HISS gives a free-standing 2D crystal of monoclinic ScBi₂SbTe₆ [Pm, no. 6] (2L) (remark: doubtful) a VBM depth below vacuum of 5.79 eV.
vdW-DF-C09 gives the (100) surface of SnGe5 [Cmc21] (12.3 Å film, hydrogen-capped) a VBM depth below vacuum of 4.32 eV.